Calculated properties

rev-vdW-DF2 run on H–Si(111) (one Si–H bond per surface Si), band of the Si-H stretch of SiH bonded to three Si (the lower in wavenumber of 2 such; one mode per cell) at the reacting site after the step Si-H* + SiMe3(NMe2) → Si-SiMe3* + HNMe2, 1.2 nm² surface cell (remark: the product may have lower forms) finished: ⟨d⟩ of the stretching bonds = 1.511 Å
DFT-PBEsol run on α-cristobalite SiO2(101) with 4.9 single silanols per nm², band of the O-H stretch of OH bonded to Hf and Si (one mode per cell) at the reacting site before the step Hf-O-H* + HfCl4 → Hf-O-HfCl3* + HCl (earlier: HfCl4 binds at O-H and loses Cl as HCl, then H2O replaces the grafted group's Cl with OH, releasing HCl (three times)), 1.6 nm² cell finished: ⟨d⟩ of the stretching bonds = 0.982 Å